compound; space group; system; functional; remark; result
cubic zinc telluride; F-43m, no. 216; Te-site Cl at the 30° Zn-core Shockley partial, Burgers vector 1/6⟨112⟩, line along ⟨110⟩, glide plane (111), core structure: glide set, unreconstructed, one defect per 17.3 Å of line; r²SCAN; "this method missed its lab check in Si; includes the potential of a charged line, which depends on the cell"; "defect–dislocation interaction energy at E_F = E_g/2 above the VBM, attraction counted as positive, charge -1 at the core and +1 in bulk 0.46 eV; dislocation binding energy of the defect with charge +1, positive if attractive -0.09 eV; dislocation binding energy of the defect with charge -1, positive if attractive 1.55 eV"
cubic germanium; Fd-3m, no. 227; Ge on an interstitial site at the 90° Lomer dislocation, Burgers vector 1/2⟨110⟩, line along ⟨110⟩, glide plane (001), core structure: 5/7 ring, one defect per 16.1 Å of line; dielectric-dependent r2SCAN hybrid on r2SCAN geometries; "the same calculation in r2SCAN missed its lab check in Si; an electronic state is unsure; the crystal between the cell's cores is strongly sheared"; dislocation binding energy (positive = attractive), E_F at 12% of the gap above the VBM, charge 0 at the core and +2 in the bulk 1.89 eV